Computed values

formula	space group	case	expt.	method	remark	result
wurtzite InN(11$\bar{2}$0) surface	P6$_{3}$mc	d$_{slab}$ = 5.3 Å	InN (P63mc): electron affinity 5.8 eV	DFT-PBEsol	-	conduction band minimum below the vacuum level 4.87 eV
LaFe2Si2	I4/mmm	(101) surface, 15.0 Å film	-	rVV10	doubtful	vacuum work function 4.60 eV
Co$_{2}$HfSi$_{2}$	I4/mmm	-	-	DFT-PBEsol	-	volume per atom 13.0 Å3/atom
ZrTiSeS$_{3}$	Amm2	-	-	DFT-PBEsol	-	formation energy per atom -1.27 eV/atom